Simulation summary

HSE06 gives the (100) BaSrRhO<sub>3</sub> surface (C2/m) (film 13.0 angstroms in thickness) (remark: doubtful) an electron work function of 2.55 eV.
GGA-PBEsol predicts that the (10-10) surface of Hf6VAs2 (P-62m) (6.4 Å film) has an electron work function of 3.82 eV.
When Fe2O3 (R-3c) is measured, the work function is 3.82 eV (Richardson constant A = 1.16e-2 A/cm2/K2, thermionic emission). LDA predicts that the (100) surface of Rh2O3(II)-type Fe2O3 (Pbcn) (6.9 Å film) (remark: doubtful) has an electron work function of 5.37 eV.
r²SCAN predicts that a (110) film of TiV2Mo (about 9 Å thick, with Zr for the outermost Ti) has an electron work function of 4.24 eV.
r²SCAN+rVV10 predicts that the (100) TaCo<sub>4</sub>Ga<sub>3</sub> surface (I4/mmm) (film 4.1 angstroms in thickness) has an electron work function of 4.64 eV.
HSE06 predicts that the (110) surface of CoAgCu4 (P4mm) (5.5 Å film) has an electron work function of 4.32 eV.
HSE06 gives the (11-20) Sc<sub>2</sub>C surface (P-3m1) (film 9.9 angstroms in thickness) an electron work function of 3.00 eV.
GGA-PBEsol gives the (100) GdCuGa<sub>3</sub> surface (I4mm) (film 8.2 angstroms in thickness) an electron work function of 4.17 eV.
HSE06 predicts that a (110) film of ZrAuZn2 (about 9 Å thick, with Ag for the outermost Zn) has an electron work function of 4.24 eV.
HSE12s gives the (11-20) Au<sub>3</sub>Ag<sub>2</sub>In surface (P-6m2) (film 7.4 angstroms in thickness) an electron work function of 4.42 eV.
GGA-PBEsol gives the (001) surface of LaIrO4 (P21/c) (7.4 Å film) an electron work function of 4.45 eV.
LDA predicts that the (110) Ti<sub>4</sub>VGa<sub>5</sub> surface (P4/mmm) (film 7.7 angstroms in thickness) has an electron work function of 4.23 eV.
rMS-RPBEl gives the (10-10) surface of Pd6Ge2As (P-62m) (11.9 Å film) an electron work function of 4.49 eV.
GGA-PBEsol predicts that the (110) Ba<sub>3</sub>Zn<sub>4</sub>Ge<sub>2</sub> surface (C2/m) (film 16.5 angstroms in thickness) has an electron work function of 3.20 eV.
HSE06 predicts that the (110) Ti<sub>5</sub>Ru<sub>4</sub>Pd surface (P4/mmm) (film 8.7 angstroms in thickness) has an electron work function of 4.49 eV.
GGA-PBEsol predicts that a (100) film of RbO<sub>2</sub> (with a thickness of about 10 Å) has an electron work function of 3.79 eV.